First-principles data

compound & space group & system & functional & remark & result \\
\hline
rhombohedral Bi$_3$Se$_4$ & #166 & - & rVV10 & - & electronic DOS in a window of about ±0.4 eV centered on the Fermi energy 0.406 states/eV per atom \\
hexagonal Nb$_3$Ti$_2$Ge$_3$ & #193 & vanadium on the Ti site, substituted fraction x = 1/8 & r2SCAN+SOC & doubtful: the cells may differ in a second way, such as a distortion that only some of them made, so their differences needn't come from the stated change & electronic DOS in a window of about ±0.4 eV centered on the Fermi energy 0.760 states/eV per atom \\
C15 NbCo2 & Fd-3m & Ga substituting for Co, 1 in 16 & PBEsol & - & electronic DOS in a window of about ±0.4 eV centered on the Fermi energy 1.442 states/eV per atom \\
tetragonal AgTaHf & #129 & Zr on the Ta site, substituted fraction x = 1/8 & HSE06 & - & electronic DOS in a window of about ±0.4 eV centered on the Fermi energy 0.641 states/eV per atom \\
tetragonal Al$_4$RhSrSi$_2$ & #123 & Hg on the Al site, substituted fraction x = 1/16 & r2SCAN & - & electronic DOS in a window of about ±0.4 eV centered on the Fermi energy 0.221 states/eV per atom \\
rhombohedral TiVCN & #160 & neutral C vacancy defect (next to 6 V), 32-atom supercell & r2SCAN & - & electronic DOS in a window of about ±0.4 eV centered on the Fermi energy 0.440 states/eV per atom \\
Pd14CuBi & Amm2 & - & BEEF-vdW & - & electronic DOS in a window of about ±0.4 eV centered on the Fermi energy 1.359 states/eV per atom \\
Ta2RuFe3 & P63/mmc & neutral Ta-on-Ru antisite, 36-atom cell & r2SCAN+rVV10 & - & electronic DOS in a window of about ±0.4 eV centered on the Fermi energy 0.930 states/eV per atom; spin polarisation near the Fermi level 3.19 %; largest local magnetic moment (spin contribution) 2.522 μB \\
hexagonal Ti$_4$C$_2$SSe & #187 & Cl on the S site, substituted fraction x = 1/4 & r2SCAN+SOC & - & electronic DOS in a window of about ±0.4 eV centered on the Fermi energy 0.351 states/eV per atom \\
Ca2MgPd3Sb4 & P-4m2 & Y substituting for Ca, 1 in 8 & HSE06 & - & electronic DOS in a window of about ±0.4 eV centered on the Fermi energy 0.282 states/eV per atom \\
trigonal IrGe$_4$ & #152 & Cr on the Ge site (site 1 of 3), substituted fraction x = 1/24 & HSE06 & - & electronic DOS in a window of about ±0.4 eV centered on the Fermi energy 0.186 states/eV per atom; spin polarisation near the Fermi level 10.35 %; M$_{tot}$ per cell 3.944 μB; largest local magnetic moment (spin contribution) 3.769 μB \\
tetragonal AlGa$_4$Pd & #140 & Cd on the Al site, doped with 12.5% cadmium & rVV10 & - & electronic DOS in a window of about ±0.4 eV centered on the Fermi energy 0.304 states/eV per atom \\
trigonal TaZrSe$_2$Te$_2$ & #164 & neutral native Te interstitial, 24-atom supercell & LDA (VWN) & - & electronic DOS in a window of about ±0.4 eV centered on the Fermi energy 0.432 states/eV per atom \\
tetragonal Zn$_4$MgSr$_2$Si$_3$ & #115 & neutral Sr vacancy defect, 30-atom supercell & r2SCAN & - & electronic DOS in a window of about ±0.4 eV centered on the Fermi energy 0.280 states/eV per atom \\
rhombohedral GaPd$_2$RhSc$_4$ & #166 & Cu on the Pd site, substituted fraction x = 1/8 & HSE06 & - & electronic DOS in a window of about ±0.4 eV centered on the Fermi energy 0.427 states/eV per atom \\
monoclinic Mo$_3$WP$_6$As$_2$ & #8 & - & optB88-vdW & - & electronic DOS in a window of about ±0.4 eV centered on the Fermi energy 0.214 states/eV per atom \\
orthorhombic Pd$_4$PtNb & #65 & neutral Pt-on-Nb antisite, 36-atom supercell & r2SCAN & doubtful: the average over energy may be far from the value at the Fermi level itself, and can even change the other way & electronic DOS in a window of about ±0.4 eV centered on the Fermi energy 0.702 states/eV per atom \\
tetragonal CoFe$_8$ & #139 & neutral Fe vacancy defect (next to 8 Fe), 27-atom supercell & PBEsol & - & electronic DOS in a window of about ±0.4 eV centered on the Fermi energy 0.893 states/eV per atom; spin polarisation near the Fermi level 11.21 %; M$_{tot}$ per cell 58.7 μB; largest local magnetic moment (spin contribution) 2.611 μB \\
tetragonal Ir$_2$LaGeSi & #107 & neutral Ir vacancy defect, 25-atom supercell & r2SCAN & - & electronic DOS in a window of about ±0.4 eV centered on the Fermi energy 0.392 states/eV per atom \\
Hf2Ta3Mo3C8 & P1 & neutral Mo-on-Ta antisite (site 2 of 3), 32-atom cell & r2SCAN & doubtful: the cells may differ in a second way, such as a distortion that only some of them made, so their differences needn't come from the stated change & electronic DOS in a window of about ±0.4 eV centered on the Fermi energy 0.284 states/eV per atom \\
L21 Fe$_2$MnSi & - & Au on the Fe site, substituted fraction x = 1/16 & PBEsol & - & electronic DOS in a window of about ±0.4 eV centered on the Fermi energy 0.840 states/eV per atom; spin polarisation near the Fermi level 76.72 %; M$_{tot}$ per cell 27.02 μB; largest local magnetic moment (spin contribution) 2.552 μB \\
trigonal GaAg$_7$Au$_3$ & #143 & - & HSE12s & - & electronic DOS in a window of about ±0.4 eV centered on the Fermi energy 0.242 states/eV per atom \\
tetragonal CuIr$_2$Zr & #123 & - & PBEsol & - & electronic DOS in a window of about ±0.4 eV centered on the Fermi energy 0.690 states/eV per atom \\
tetragonal BiSn$_3$Sc$_2$ & #141 & Zn on the Sn site (next to 2 Bi, 6 Sc and 4 Sn), substituted fraction x = 1/12 & HSE06 & - & electronic DOS in a window of about ±0.4 eV centered on the Fermi energy 0.373 states/eV per atom \\